Simulation summary

GaN, layered hexagonal, buckling suppressed by constraint, cation-site dopants Mg (25%) and Sn (25%), cell and ions relaxed to zero stress, single Ga<sub>24</sub>Mg<sub>12</sub>Sn<sub>12</sub>N<sub>48</sub> SQS cell | r2SCAN+rVV10 | volume per cation site: 24.12 Å3 | c/a ratio: 1.327
baddeleyite (ZrO<sub>2</sub>), La-for-Zr substitution neighboring a Ge-for-Zr substitution, charge 0, spin 1/2, about C1 symmetry, nucleus: O with 3 Zr at 2.05 to 2.17 Å, 2.7 Å from the atom with the most spin | r2SCAN on HSE06 geometries (remark: a lower, rearranged state exists) | ¹⁷O quadrupolar coupling constant C<sub>Q</sub>: -0.49 MHz | atomic spin population (Voronoi partitioning): 0.022 electrons
model of the nitrided Si(001)–SiO<sub>2</sub> interface, Si atom (bonded to 4 O at 1.61 to 1.63 Å; bonded to the added O; 5.7 Å into the amorphous SiO2 from the other interface) at a Si dangling bond (backed by three O) with added OH (charge 0; 5.4 Å into the amorphous SiO2 from the interface) in a stack | HSE06 ΔSCF (remark: atoms' shifts narrowly missed their lab check; one small model of the interface; the frozen core made Si's shifts 12% too large in test molecules; includes this model's interface dipole) | ΔBE(Si 2p) vs. the interior mean of defect-free Si: 3.89 eV
bare Mo(110), band of the antisymmetric deformation of CH3 bonded to two Mo and Pt (the lower in wavenumber of 2 such; one mode per cell) at the reacting site after the step Pt(MeCp)Me3 → Pt(MeCp)Me2* + Me*, 1.1 nm² cell | r2SCAN+rVV10 (remark: such values missed their lab check in r2SCAN+rVV10; other bonds also changed, which the equation doesn't show; the product may have lower forms) | harm. freq.: 1362 cm-1 | ω<sub>harm</sub> (D in place of H): 986 cm-1
ZrC [Fm-3m], vacancy-mediated Rh diffusion, substitutional on the Zr site, paired with V_Zr | optB86b-vdW on r2SCAN geometries (remark: not checked against measurements; a lower path may be missing; activation energies built on it missed their lab check) | migration energy for three-dimensional diffusion: 5.64 eV | highest transition-state energy among the impurity hops, referenced to the ground-state impurity–vacancy complex: 5.10 eV
hexagonal La2O3 [P-3m1], N on O's site next to Zr on La's site, charge 0, on the O site with 4 La at 2.37 to 2.45 Å, atom: Zr with 1 N at 1.97 Å and 3 O at 2.05 Å, part of the defect | r2SCAN ΔSCF (remark: such values missed their lab check, which had only other elements) | Zr 3d core-level binding energy shift relative to substitutional Zr on the La site in charge state +1: -0.89 eV | initial-state Zr 3d binding-energy shift with respect to the Zr_La defect with charge +1: -0.81 eV | final-state component of the Zr 3d CLS (vs. Zr_La with q = +1): -0.08 eV
α-cristobalite SiO<sub>2</sub>(101) slab with single (Q3) silanols at a coverage of 4.9 nm⁻², O atom (in C9H17N2O3Zr; bonded to C and O; accepting an H bond from O; one of 2 alike) of the adsorbed product of the step O-Zr(C5H5)(NMe2)2* + O3 → O-Zr(NMe2)2(C5H5O3)* (earlier: ZrCp(NMe2)3 binds at O-H and loses NMe2 as HNMe2), θ = 0.61 nm⁻² | PBEsol ΔSCF on r2SCAN+rVV10 geometries (remark: its lab check passed, but had no case like this; the product may have lower forms; less sure, as electrons probably drifted into a level that the hole pulls down) | O 1s core ionization energy (relative to the vacuum level of the surface with no adsorbate, calibrated using one experimental peak): 539.31 eV | O 1s binding energy shift relative to the substrate peak: 1.37 eV
amorphous Si2N2O with 1.7 NH2, 3.4 OH and 3.4 NH per nm², reaction NH2* + N2H4 → NHNH2* + NH3 (surface group's replacement), computational cell spanning 1.18 nm^2 | transition-state theory on r2SCAN+rVV10 (remark: not checked against measurements; its edge-sharing tetrahedra may be unusually reactive; one patch of a glass that a learned potential made) | log10 of the rate constant (s⁻¹) for reaction from the adsorbed state at 400 °C: 2.2
dissociation of adsorbed CH<sub>3</sub>CH<sub>2</sub>OH to adsorbed CH<sub>3</sub>CHOH and H on Ru(0001) with 2.5 preadsorbed acetylacetonate ligands per nm², 1.59 nm² cell, acac: acetylacetonate | rev-vdW-DF2 (remark: this method missed its lab check on clean surfaces' barriers; any barrier to entering the layer is left out) | transition-state energy relative to the gas-phase reactant: 0.01 eV
isolated Al adatom at an Co-alloyed B-type step edge on Al(111) (Co in alternate edge sites) | transition-state theory on r2SCAN+rVV10 with PBEsol's prefactor (remark: this method missed its lab check on barriers; the adatom is metastable, as it's lower once it enters or rearranges the surface; the slab's magnetism may be an artefact; the clean slab's structure differs between functionals; the added element's arrangement is assumed; the prefactor is assumed, and may be tenfold off; only a scale, as the barrier is under 3 kT) | k<sub>ex</sub>,down per path (T = 250 °C): 3.1e+11 s⁻¹ | k<sub>ex</sub>,down per path (T = 400 °C): 5.8e+11 s⁻¹
diamond cubic Si [Fd-3m], Ni at an interstitial site neighboring a substitutional Ga dopant, charge 0, spin 1/2, about Cs symmetry, nucleus: Si with 4 Si at 2.34 to 2.46 Å and 1 Ni at 2.36 Å, 2.36 Å from the atom with the most spin, mean of 2 alike | HSE06 (remark: the isotropic part lacks core polarization) | smallest-magnitude principal value of the ²⁹Si hyperfine tensor: 13.7 MHz | ²⁹Si hyperfine parameter A<sub>2</sub> (principal values ordered by magnitude): 15.4 MHz | ²⁹Si HF tensor principal value A<sub>ii</sub> (largest in magnitude): 18.6 MHz
amorphous Al<sub>2</sub>O<sub>3</sub> bearing 7.2 OH groups per square nanometer, O atom (bonded to C and Si; one of 3 alike) of intact adsorbed Si(OEt)4, θ = 0.45 nm⁻² | r2SCAN on r2SCAN+rVV10 geometries (remark: one small patch, and a learned potential made the glass; the surface is metastable, as it has a lower form) | Q<sub>Bader</sub> of O (ground state): -1.41 e | Bader atomic charge q(O) in the core-hole final state, hole charge counted: -0.80 e | Bader electron gain ΔN of the adsorbate in response to core ionization (overestimates the transferred charge): 0.08 | max–min spread in initial-state O 1s chemical shifts among like atoms: 0.29 eV
glassy As<sub>2</sub>Se<sub>3</sub>, reaction As-Se + HF → As-F + H-Se of one molecule with one As-Se bond, site selected as typical, As–Se distance 2.4 Å, first shell of 3 Se for the attacked As and 2 As for the leaving Se, As–Se–As = 106° | r2SCAN+rVV10 (remark: a learned potential made the glass; the highest of 2 saddles; a higher saddle may lie on the way) | theoretical electronic gap of the cell at k = 0 in the transition state (TS): 1.34 eV
wurtzite InN [P63mc], La on In's site, neutral, averaged over directions | PBEsol (partly with r2SCAN force constants) + T-matrix and Boltzmann transport (remark: the same calculation in r2SCAN missed its lab check; the host's gap nearly or wholly closes in this functional) | phononic thermal conductivity at 300 K with 1 × 10¹⁷ defects per cubic centimeter: 112 W m-1 K-1 | phonon thermal conductivity at 300 K and a defect density of 1 × 10¹⁸ cm⁻³: 111 W m-1 K-1 | κ<sub>L</sub> at 300 K with 1 × 10¹⁹ defects/cm³: 100 W m-1 K-1 | lattice contribution to the thermal conductivity at 300 K with 1 × 10²⁰ defects per cm³: 64.7 W m-1 K-1 | lattice part of the thermal conductivity at 300 K with 1 × 10²¹ defects per cm³: 23.0 W m-1 K-1
glassy HfSiO<sub>4</sub>, reaction Hf-O + HBr → Hf-Br + H-O of one molecule with one Hf-O bond, local geometry of one 1.99 Å bond selected for an energetically low transition state: target Hf linked to 5 O, outgoing O to 1 Si and 1 Hf at 109° relative to the reacting bond | r2SCAN+rVV10 (remark: not checked against measurements; a learned potential made the glass; the search is unsure in glasses with a metal) | insertion energy of the intact molecule from the gas phase to a site beside the bond in the empty glass: -0.52 eV
gas-phase ion-pair formation e⁻ + TeH(OtBu) → TeH⁻ + OtBu⁺ (rearranged) + e⁻ | ωB97M-V//ωB97X-D3(BJ) (remark: not checked against measurements) | thermochemical threshold E<sub>th</sub>(0 K): 5.89 eV
HfO<sub>2</sub> [Pca2<sub>1</sub>], H at an interstitial site neighboring a Ti-for-Hf substitution, charge 0, spin 1/2, about C1 symmetry, nucleus: O with 1 Ti at 2.08 Å and 3 Hf at 2.12 to 2.22 Å, 2.08 Å from the atom with the most spin | HSE06 (remark: the electron may be partly the host's own) | ¹⁷O hyperfine coupling (A<sub>xx</sub> + A<sub>yy</sub> + A<sub>zz</sub>)/3: 2.84 MHz | anisotropic ¹⁷O hyperfine coupling constant b (A∥ = a + 2b): -2.29 MHz | ¹⁷O quadrupolar coupling constant C<sub>Q</sub>: -1.09 MHz | quadrupole asymmetry parameter: 0.24 | atomic spin population (Voronoi partitioning): 0.016 electrons | atomic p spin population ρ<sub>p</sub> (PAW sphere): 0.002 electrons
Se-decorated O vacancy near the interface of amorphous SiO<sub>2</sub> on amorphous InGaZnO<sub>4</sub>, at a depth of 1.3 Å in amorphous InGaZnO<sub>4</sub> from interface 1 | HISS (remark: one site in one model; a metastable level in HSE06; the glass itself may hold the carrier; includes a wider rearrangement of the stack; an unsure charge correction; the same calculation in HSE06 missed its lab check) | (+4/+3) charge transition level above the a-InGaZnO<sub>4</sub> VBM: 3.17 eV
ordered ZnSe<sub>0.25</sub>S<sub>0.75</sub> [P-43m], N at an interstitial site, ordered alloy | r2SCAN (remark: the spin is unsure; a lower state may be missing) | number of singly occupied orbitals in the +1 charge state: 2 | number of singly occupied orbitals in the 0 charge state: 1 | number of singly occupied orbitals in the -1 charge state: 0.0 | on-site magnetic moment of N in the +1 charge state, integrated over the PAW sphere: 0.64 μ_B | on-site magnetic moment of N in the 0 charge state, integrated over the PAW sphere: 0.48 μ_B
reaction Si(SiH<sub>3</sub>)F<sub>2</sub>-SiH<sub>3</sub> + HF<sub>2</sub>⁻ (Si-Si cleavage, aqueous, Si cluster model), +1 explicit H2O, [etchant] = 1 M, associative route | ωB97M-V/SMD//B3LYP-D4 (remark: this method missed its lab check; with so few waters the separated reactants lie too high, so the etchant seems too reactive) | free energy of the pre-reaction complex with respect to the isolated reactants at 25 °C: 26.8 kJ mol⁻¹ | relative free energy ΔG of the adduct IM1 at 25 °C (separated reactants taken as zero): -4.5 kJ mol⁻¹ | Gibbs free energy ΔG at 25 °C of the second transition state, in which the Si–Si bond breaks, referenced to infinitely separated reactants: 49.5 kJ mol⁻¹ | Gibbs free energy of the second intermediate (bond cleaved, new group on the central atom) relative to the separated reactants at 25 °C: 44.2 kJ mol⁻¹ | Gibbs free energy of the product complex relative to the separated reactants at 25 °C: -150.3 kJ mol⁻¹
Si<sub>2</sub>CN<sub>4</sub> [Aea2], Nb-for-C substitution | r2SCAN | QTAIM charge of the Nb atom with the defect in the +2 charge state: 2.36 e | QTAIM charge of the Nb atom with the defect in the +1 charge state: 2.28 e | QTAIM charge of the Nb atom with the defect in the 0 charge state: 2.25 e | QTAIM charge of the Nb atom with the defect in the -1 charge state: 2.26 e | QTAIM charge of the Nb atom with the defect in the -2 charge state: 2.26 e | QTAIM charge of the Nb atom with the defect in the -3 charge state: 2.22 e
O_i point defect near the interface of a-HfO<sub>2</sub> on a-InGa<sub>3</sub>Zn<sub>2</sub>O<sub>8</sub>, 3.4 Å deep in a-HfO<sub>2</sub> from interface 2, 2 Hf + 1 O bonded in charge state +2, 3 Hf bonded in charge state -2, E<sub>F</sub> = VBM of amorphous InGa<sub>3</sub>Zn<sub>2</sub>O<sub>8</sub>, O<sub>2</sub>-molecule chemical potential | r2SCAN (remark: one site in one model; not converged with the cell's size; not checked against measurements) | E<sub>f</sub> (q = +2): 0.50 eV
MgO [Fm-3m], Ti-for-Mg substitution neighboring a Li-for-Mg substitution, charge 0, spin 1/2, about Cs symmetry, nucleus: Ti with 6 O at 1.97 to 2.13 Å, part of the defect and with the most spin | HSE06 (remark: transition-metal guests' couplings missed their lab check; the orbital term is left out, and may be large) | axial component of the ⁴⁷Ti hyperfine tensor, (A∥ − a<sub>iso</sub>)/2: 17.6 MHz
wurtzite AlN [P6<sub>3</sub>mc], C-for-N substitution, charge +4, Cs symmetry, atom: the defect's C, with 1 N and 2 Al as neighbours | r2SCAN | highest local vibrational mode (LVM) frequency with only this atom allowed to move: 1076 cm-1 | second-highest vibrational wavenumber from the single-atom partial Hessian (all other atoms frozen): 463 cm-1 | lowest principal Einstein frequency of the atom with the rest of the lattice held fixed: 307 cm-1
the reaction AlH(CH3)2* → AlH(CH3)* + CH3* on Al/Sc-terminated Al3Sc(111) precovered with 8.6 CH3 per nm², 1.16 nm² cell | RPBE//rev-vdW-DF2 (remark: the layer rearranges into a higher form than its reference, and a lower one may exist) | E<sub>a</sub>,rev (from separately adsorbed products): 0.51 eV
aqueous cleavage of the Si-B bond of SiH2(OH)-BH3⁻ (a cluster model of boron-doped silicon) by OH⁻ with N(CH3)4⁺, extra explicit H2O: 3, etchant: 1 mol/L, preassociated, pathway: direct, no adduct | PBE0-D3(BJ)/SMD//B3LYP-D4 (remark: this method missed its lab check) | free energy of the pre-reaction complex with respect to the isolated reactants at 25 °C: 7.1 kJ mol⁻¹ | ΔG‡ of the first step (H transfer) measured from the separated reactants at 25 °C: 134.0 kJ mol⁻¹ | ΔG of the pre-cleavage intermediate measured from the separated reactants at 25 °C: 68.3 kJ mol⁻¹ | Gibbs energy of the second transition state relative to the separated reactants (Si-O forms, Si-B breaks and 2 H transfers, 25 °C): 116.0 kJ/mol | Gibbs free energy of the product complex relative to the separated reactants at 25 °C: -95.5 kJ mol⁻¹
SiCl4 adsorbed on Si-terminated tetragonal MoSi2(112) precovered with 1.8 C6H6 per nm², 1.65 nm² cell | RPBE//rev-vdW-DF2 (remark: the same calculation in rev-vdW-DF2 missed its lab check on clean surfaces; the clean surface's cell may differ in width) | shift in adsorption energy vs. the clean surface (positive if weaker): 0.05 eV
SiH<sub>3</sub>N(CH<sub>3</sub>)<sub>2</sub>(a) → N(CH<sub>3</sub>)<sub>2</sub>(a) + SiH<sub>3</sub>(a) on Si-terminated NbSi<sub>2</sub>(10-12) with 7.8 adsorbed CH<sub>3</sub> per nm², periodic surface cell of 1.53 square nanometres | harmonic transition-state theory on optB88-vdW//rev-vdW-DF2 (remark: the same calculation in rev-vdW-DF2 missed its lab check on clean surfaces' barriers; the saddle has no imaginary mode on a rigid slab; the surface itself rearranges; the layer rearranges into a higher form than its reference, and a lower one may exist; may include a further rebuilding of the surface; may be too fast, as any rise to the separated fragments isn't counted) | log10 of the reactive sticking coefficient at 300 °C, neglecting site blocking by the layer: -17.2
SiO<sub>2</sub> on polar GaN surfaces, O atom (bonded to 2 Si at 1.62 to 1.64 Å with an angle of 128°; 4.0 Å from the defect's centre; 1.4 Å into the amorphous SiO2 from the interface at the N face (000-1) of GaN) at an O vacancy (charge +2; 1.3 Å into the amorphous SiO2 from the interface at the N face (000-1) of GaN) in a stack | HSE06 (remark: one small model of the interface; includes a wider rearrangement of the stack) | oxygen partial atomic charge (IAO scheme, ground state): -0.90 e
HCO adsorbed on Al/Cu-terminated θ-CuAl2(101) | r2SCAN+rVV10//rev-vdW-DF2 (remark: the same calculation in rev-vdW-DF2 missed its lab check; the surface itself rearranges) | ΔE<sub>f</sub> (vs. CH<sub>4</sub>(g), H<sub>2</sub>O(g), H<sub>2</sub>(g)): 1.55 eV
Ni interstitial in a-Y<sub>2</sub>Si<sub>2</sub>O<sub>7</sub>, in the 0 charge state, mean over the most stable site of each cell | HSE06 on r2SCAN geometries (remark: not checked against measurements; a learned potential made the glass; the glass settled further in some cells) | dissolution energy with respect to a free Ni atom: -1.63 eV
the aqueous cleavage of the Si-O bond of SiF-O at a corner of the cube Si8O12, whose other corners bear H (a cluster model of SiO2) by HF, 3 further explicit waters, etchant at 1 mol/L, associative path | r2SCAN-D4/SMD//B3LYP-D4 (remark: this method missed its lab check) | free energy of the pre-reaction complex with respect to the isolated reactants at 25 °C: 28.4 kJ mol⁻¹ | free energy of TS1 with respect to the isolated reactants at 25 °C (Si–F formation with 2 H transfers): 58.0 kJ mol⁻¹ | relative free energy ΔG of the adduct IM1 at 25 °C (separated reactants taken as zero): 40.5 kJ mol⁻¹ | relative free energy of the second transition structure (H transfer) at 25 °C, with the sum of the isolated reactants set to zero: 47.2 kJ mol⁻¹ | Gibbs free energy of the second intermediate (adduct) relative to the separated reactants at 25 °C: 50.5 kJ mol⁻¹ | free energy of the third transition state (Si-O bond breaking) with respect to the isolated reactants at 25 °C: 53.0 kJ mol⁻¹